{"compound": "Hf_Mo-V_S defect pair in a free-standing 2H-MoS2 monolayer", "method": "r2SCAN+rVV10", "remark": "a lower bound, as the guest's own compounds aren't counted; not checked against measurements", "E_f(q = 0), Mo-rich, μ_Hf = μ(hcp Hf) [eV]": 0.94, "E_f(q = 0), S-rich, μ_Hf = μ(hcp Hf) [eV]": -0.45}
{"compound": "vacant S site in free-standing monolayer 1T-PtS2", "method": "rev-vdW-DF2", "remark": "not checked against measurements", "ΔHf for q = 0 with α-S as the reservoir [eV]": 1.84, "formation energy of the neutral defect under Pt-rich conditions [eV]": 1.34, "formation energy of the neutral defect under S-rich conditions [eV]": 1.84}